{"formula": "Ti2SiGe", "sg": "P-6m2", "xc": "DFT (PBE)", "remark": "doubtful", "density of states within about 0.2 eV of the Fermi level [states/eV per atom]": 0.469}
{"formula": "PtPdZn2", "sg": "Cmcm", "case": "(001) surface, 8.1 Å film", "xc": "DFT (PBE)", "remark": "doubtful", "density of states within about 0.2 eV of the Fermi level [states/eV per atom]": 0.390}
{"formula": "HfTiSi4", "sg": "Amm2", "xc": "AM05", "density of states within about 0.2 eV of the Fermi level [states/eV per atom]": 0.242}
{"formula": "Au2Ag", "case": "(0001) film, about 14 Å thick ({111} on the underlying cubic axes), with Ni for the outermost Au", "xc": "DFT (PBEsol)", "density of states within about 0.2 eV of the Fermi level [states/eV per atom]": 1.300, "spin polarisation near the Fermi level [%]": -74.11, "largest spin moment on one atom [μB]": 0.588}
{"formula": "barium monosilicide", "sg": "Cmcm", "xc": "DFT (PBE)", "density of states within about 0.2 eV of the Fermi level [states/eV per atom]": 0.326}
{"formula": "NbWS4", "sg": "Cm", "case": "nanosheet, 1 layer", "xc": "RPBE", "density of states within about 0.2 eV of the Fermi level [states/eV per atom]": 0.448}
{"formula": "hcp Ni", "sg": "P63/mmc", "case": "(0001) surface, 18.1 Å film", "xc": "DFT (LDA)", "density of states within about 0.2 eV of the Fermi level [states/eV per atom]": 1.982, "spin polarisation near the Fermi level [%]": -82.35, "largest spin moment on one atom [μB]": 0.692}
{"formula": "CuAu-type LiBi", "xc": "optB86b-vdW", "density of states within about 0.2 eV of the Fermi level [states/eV per atom]": 0.330, "mean Fermi velocity [10⁵ m/s]": 13.04}
{"formula": "Mn3Ir(10-10) slab", "sg": "P6_3/mmc", "case": "8.9 Å film", "xc": "DFT (PBEsol)", "remark": "doubtful", "density of states within about 0.2 eV of the Fermi level [states/eV per atom]": 0.927}
{"formula": "CuAl2-type Ta2Ni(101) slab", "case": "9.6 Å film", "xc": "DFT (PBE)", "density of states within about 0.2 eV of the Fermi level [states/eV per atom]": 1.101}
{"formula": "silver", "xc": "DFT (PBEsol)", "remark": "doubtful", "density of states within about 0.2 eV of the Fermi level [states/eV per atom]": 0.277}
{"formula": "WMo2(001) slab", "sg": "Fmmm", "case": "6.7 Å film", "xc": "PW91", "density of states within about 0.2 eV of the Fermi level [states/eV per atom]": 0.993}
{"formula": "Rb2SbCl6", "sg": "Fm-3m", "case": "(111) surface, 5.8 Å film", "xc": "DFT (PBEsol)", "density of states within about 0.2 eV of the Fermi level [states/eV per atom]": 0.377}
{"formula": "Co2Pd", "sg": "Immm", "xc": "vdW-DF", "density of states within about 0.2 eV of the Fermi level [states/eV per atom]": 1.107, "mean Fermi velocity [10⁵ m/s]": 2.825, "spin polarisation near the Fermi level [%]": -77.92, "largest spin moment on one atom [μB]": 1.727}
{"formula": "CoFe(110) slab", "sg": "Pm-3m", "case": "7.8 Å film", "xc": "DFT (LDA)", "density of states within about 0.2 eV of the Fermi level [states/eV per atom]": 0.832, "spin polarisation near the Fermi level [%]": -50.44, "largest spin moment on one atom [μB]": 2.682}
{"formula": "orthorhombic SrCuO2", "xc": "DFT (LDA)", "density of states within about 0.2 eV of the Fermi level [states/eV per atom]": 0.165}
{"formula": "VCoCu", "sg": "I4mm", "xc": "DFT (LDA)", "remark": "doubtful", "density of states within about 0.2 eV of the Fermi level [states/eV per atom]": 1.158}
{"formula": "gallium-I(010) slab", "case": "7.8 Å film", "xc": "DFT (PBE)", "remark": "doubtful", "density of states within about 0.2 eV of the Fermi level [states/eV per atom]": 0.439}
{"formula": "WC-type tantalum carbide(11-20) slab", "case": "7.6 Å film", "xc": "DFT (PBE)", "remark": "doubtful", "density of states within about 0.2 eV of the Fermi level [states/eV per atom]": 0.365}
{"formula": "YAgSi", "sg": "P-62m", "xc": "DFT (PBEsol)", "remark": "doubtful", "density of states within about 0.2 eV of the Fermi level [states/eV per atom]": 0.164}
{"formula": "tin", "case": "(100) thin film, about 12 Å thick, with In for the outermost Sn", "xc": "DFT (PBEsol)", "remark": "doubtful: the k-mesh, or the interpolation on it, may be too coarse", "density of states within about 0.2 eV of the Fermi level [states/eV per atom]": 0.541}
{"formula": "NiIn2(101) slab", "sg": "I4/mcm", "case": "4.2 Å film", "xc": "DFT (PBE)", "remark": "doubtful", "density of states within about 0.2 eV of the Fermi level [states/eV per atom]": 0.870}
{"formula": "ScTaB2(100) slab", "sg": "Pmn2_1", "case": "9.4 Å film", "xc": "rev-vdW-DF2", "density of states within about 0.2 eV of the Fermi level [states/eV per atom]": 0.541}
{"formula": "GaSnTe2", "sg": "P4/mmm", "xc": "DFT (r2SCAN)", "density of states within about 0.2 eV of the Fermi level [states/eV per atom]": 0.478, "mean Fermi velocity [10⁵ m/s]": 6.623}
{"formula": "FeB-type titanium monosilicide(100) slab", "case": "9.7 Å film", "xc": "optB86b-vdW", "density of states within about 0.2 eV of the Fermi level [states/eV per atom]": 0.573}
{"formula": "Pt2Si3(0001) slab", "sg": "P6_3/mmc", "case": "6.1 Å film", "xc": "DFT (r2SCAN)", "density of states within about 0.2 eV of the Fermi level [states/eV per atom]": 0.303}
{"formula": "B20 manganese monosilicide", "xc": "DFT (LDA)", "density of states within about 0.2 eV of the Fermi level [states/eV per atom]": 0.910, "spin polarisation near the Fermi level [%]": -11.92, "largest spin moment on one atom [μB]": 0.681, "lab value": "ordered moment 0.4 μB (B20, for Mn, approximate, helical ordered state)"}
{"formula": "Al", "sg": "Fm-3m", "xc": "DFT (PBEsol)", "density of states within about 0.2 eV of the Fermi level [states/eV per atom]": 0.390, "mean Fermi velocity [10⁵ m/s]": 14.96}
{"formula": "TiV4Si3(101) slab", "sg": "I4/mcm", "case": "4.2 Å film", "xc": "DFT (PBE)", "density of states within about 0.2 eV of the Fermi level [states/eV per atom]": 0.962}
{"formula": "ZrTa2C3(001) slab", "sg": "Immm", "case": "19.3 Å film", "xc": "vdW-DF-cx", "density of states within about 0.2 eV of the Fermi level [states/eV per atom]": 0.304}
{"formula": "Pt2GeSi(010) slab", "sg": "Pmc2_1", "case": "6.1 Å film", "xc": "DFT (PBE)", "density of states within about 0.2 eV of the Fermi level [states/eV per atom]": 0.539}
{"formula": "diniobium carbide", "case": "(10-10) thin film, about 8 Å thick, with W for the outermost Nb", "xc": "rSCAN", "density of states within about 0.2 eV of the Fermi level [states/eV per atom]": 0.660}